DFT results

* Sc5Al3N8 (space group R-3m), at 8 GPa: DFT-LDA (remark: doubtful: the gap is so narrow that the bands may be inverted) m_h* (harmonic average over directions) 0.439 m_0
* hexagonal TiWP2Cl2 (space group P-6m2, No. 187), fixed WCrP2Cl2 cell: DFT (PBEsol) near-Fermi-level density of states (DOS, window half-width ≈ 0.2 eV) 0.728 states/eV per atom
* tetragonal MgCd2S3 (space group I-4m2, No. 119), fixed Cd2MgSe3 cell: DFT (PBEsol) ⟨d_NN⟩ 2.604 Å, S-site bond length averaged over the 4 nearest neighbours 2.615 Å
* BaSr2MgGe2O8 (space group P-3m1), -3% biaxial strain in the (0001) plane: GLLB-SC (remark: doubtful) m_h* (harmonic average over directions) 1.708 m_0